Computed values

| crystal | space group | system | theory | result |
|---|---|---|---|---|
| HSbS<sub>2</sub> | C2/m, No. 12 | +2.4% biaxial strain parallel to (010), zero out-of-plane strain | PBEsol+D3(BJ) | calculated band-gap energy 0.9 eV |
| Ca2ThS4 | Cmmm | -4.5% uniaxial strain along [001] | r2SCAN+D3(BJ)-ATM | wavenumber of the lowest-lying optical phonon at the Brillouin zone centre (negative if imaginary) 63.51 1/cm; average ε<sub>∞</sub> 4.620; polarization-averaged long-wavelength refractive index 2.150 |
| Hf<sub>2</sub>AlN MAX phase | - | - | r2SCAN-L | DOS near E<sub>F</sub> (about ±0.2 eV) 0.346 states/eV per atom |
| LiYC | F-43m, No. 216 | - | r2SCAN | mean atomic volume 15 Å^3/atom |
| Y2PtIn | P4/mmm | - | PET-OMAD-S (machine-learned potential) | ΔE<sub>f</sub> -0.9 eV/atom |
| HgCdSSe | P6<sub>3</sub>mc, No. 186 | - | HSE06 | ρ 6.415 g/cc; mean nearest-neighbour distance 2.582 Å; a-axis lattice constant 4.268 Å; lattice parameter c 13.92 Å; ⟨d<sub>NN</sub>⟩ (Cd site, 4-fold coordination) 2.614 Å |
| CuSn<sub>2</sub> | Pnnm, No. 58 | in the AuSn<sub>2</sub> lattice | r2SCAN | wavenumber of the lowest-lying optical phonon at the Brillouin zone centre (negative if imaginary) 36.81 1/cm |
| Ba<sub>4</sub>MnZn<sub>3</sub>Ge<sub>4</sub> | I-42m, No. 121 | - | PBEsol | polycrystalline transverse sound velocity 1.960 km/s; elastic Debye temperature θ<sub>D</sub> 219.9 K |